{"formula": "alpha-quartz SiO2", "case": "C at the Si position complexed with K in an interstitial position, charge state 0, C1 symmetry", "xc": "PBEsol at r2SCAN's lattice", "bond length C-O (the shortest at the defect) [Å]": 1.323}
{"formula": "monoclinic HfO2", "sg": "P21/c, #14", "case": "C at the O position complexed with Ca at the Hf position, net charge -1, oxygen site of coordination number 3, defect symmetry C1", "xc": "DFT (r2SCAN)", "bond length C-O (at the defect) [Å]": 1.478, "net spin moment [μB]": 1}
{"formula": "uncovered (0001) face of ruthenium", "case": "C atom (in C3NiO3; bonded to O and Ni, and to Ru of the surface; one of 2 alike) of the adsorbed product of the step Ni(CO)4 → Ni(CO)3* + CO*, coverage = 0.99/nm2", "xc": "r2SCAN+rVV10", "remark": "the product may have lower forms", "bond length C-O [Å]": 1.17, "bond length C-Ni [Å]": 2.11, "bond length C-Ru (to the surface) [Å]": 1.91, "height above the adsorbate-free surface's top heavy atom [Å]": 2.0}